At the PBEsol level, MgSO (R3m, No. 160) ((0001)-plane biaxial strain: +0.8%) shows a strain perpendicular to the (0001) plane of -0.318 %.
According to PBE, Cu2Ni2Co (R3m, No. 160) ((0001)-plane biaxial strain: +0.5%) has a strain perpendicular to the (0001) plane of -0.308 %.
At the PBE+D3(BJ) level, ordered SnS1.5Se0.5 (P3m1, No. 156) ((0001)-plane biaxial strain: -2%) shows a strain perpendicular to the (0001) plane of 1.558 %.
At the PBEsol level, GaScO3 (P6_3/mmc, No. 194) ((0001)-plane biaxial strain: -1%) shows a strain perpendicular to the (0001) plane of 1.019 %.
According to r2SCAN, Zn2Cd4SSe5 (P3m1, No. 156) ((0001)-plane biaxial strain: -0.5%) has a strain perpendicular to the (0001) plane of 0.390 %.
At the PBEsol level, CuPt-ordered In0.5Ga0.5Sb (R3m, No. 160) ((0001)-plane biaxial strain: +1.5%) shows a strain perpendicular to the (0001) plane of -0.866 %.
According to PBE, ordered Hg0.25Zn0.75S (P3m1, No. 156) ((0001)-plane biaxial strain: +0.75%) has a strain perpendicular to the (0001) plane of -0.484 %.
At the LDA level, ordered SnS1.25Se0.75 (R3m, No. 160) ((0001)-plane biaxial strain: +1.6%) shows a strain perpendicular to the (0001) plane of -0.746 %.
At the r2SCAN level, HfRhGe (P-62m) (+2.25% biaxial strain in the (0001) plane) shows a strain perpendicular to the (0001) plane of -2.736 %.
At the rev-vdW-DF2 level, MoVS4 (P-6m2) (+1% biaxial strain in the (0001) plane) shows a strain perpendicular to the (0001) plane of -0.401 %.
At the PBE level, PbSbAsO6 (P312) (+1% biaxial strain in the (0001) plane) shows a strain perpendicular to the (0001) plane of -0.919 %.
According to PBE, wurtzite CdSe (P63mc) (+2.4% biaxial strain in the (0001) plane) has a strain perpendicular to the (0001) plane of -1.988 %.
At the PBEsol level, TaLaBa2O6 (R-3, No. 148) ((0001)-plane biaxial strain: +2%) shows a strain perpendicular to the (0001) plane of -1.794 %.
At the PBE level, TiHf3C3N (R3m) (-1% biaxial strain in the (0001) plane) shows a strain perpendicular to the (0001) plane of 0.498 %.
At the PBEsol level, hcp Os ((0001)-plane biaxial strain: +0.75%) shows a strain perpendicular to the (0001) plane of -0.416 %.
At the PBE level, TiSrO3 (P6_3/mmc, No. 194) ((0001)-plane biaxial strain: +2.4%) shows a strain perpendicular to the (0001) plane of -1.321 %.
At the PBE level, Ta4Nb3C7 (R-3m) (-2% biaxial strain in the (0001) plane) shows a strain perpendicular to the (0001) plane of 1.421 %.
According to PBEsol, ordered Ta0.4Nb0.6N (P-6m2, No. 187) ((0001)-plane biaxial strain: +2.4%) has a strain perpendicular to the (0001) plane of -0.829 %.
At the PBE level, α-Ti3C2Si ((0001)-plane biaxial strain: +3%) shows a strain perpendicular to the (0001) plane of -1.620 %.
According to PBEsol, Ge4SnSiN8 (R3m, No. 160) ((0001)-plane biaxial strain: -1%) has a strain perpendicular to the (0001) plane of 0.383 %.
At the rev-vdW-DF2 level, FeNbSe4 (P-6m2) (+1.2% biaxial strain in the (0001) plane) shows a strain perpendicular to the (0001) plane of -0.589 %.
At the PBE level, Ni2CoTeO6 (R3, No. 146) ((0001)-plane biaxial strain: +1.5%) shows a strain perpendicular to the (0001) plane of -1.508 %.
At the rev-vdW-DF2 level, PbGe2SnTe5 (P3m1, No. 156) ((0001)-plane biaxial strain: -1%) shows a strain perpendicular to the (0001) plane of 1.225 %.
According to LDA, Ni2Cu5 (R-3m) (-2.4% biaxial strain in the (0001) plane) has a strain perpendicular to the (0001) plane of 1.712 %.
At the PBEsol level, Zr2W3Hf3C4 (P3m1, No. 156) ((0001)-plane biaxial strain: +1.2%) shows a strain perpendicular to the (0001) plane of -0.804 %.
According to PBEsol, quartz-type BPO4 (P3121) (+2% biaxial strain in the (0001) plane) has a strain perpendicular to the (0001) plane of -0.771 %.
According to r2SCAN, PtBi2 (P31m) (-3% biaxial strain in the (0001) plane) has a strain perpendicular to the (0001) plane of 4.193 %.
At the PBEsol level, Hf2Ta3C5 (R-3m) (-1% biaxial strain in the (0001) plane) shows a strain perpendicular to the (0001) plane of 0.643 %.
At the PBEsol level, Cu2Ba2PSb (P-6m2, No. 187) ((0001)-plane biaxial strain: +3%) shows a strain perpendicular to the (0001) plane of -2.918 %.
At the PBEsol level, K5CuSb2 (R-3m) (-1.2% biaxial strain in the (0001) plane) shows a strain perpendicular to the (0001) plane of 0.227 %.
According to PBE, Mg7SeTe6 (R-3m, No. 166) ((0001)-plane biaxial strain: -1.2%) has a strain perpendicular to the (0001) plane of 0.740 %.
According to PBE, AlCr2Ti2N3 (P6_3mc, No. 186) ((0001)-plane biaxial strain: -1.5%) has a strain perpendicular to the (0001) plane of 0.972 %.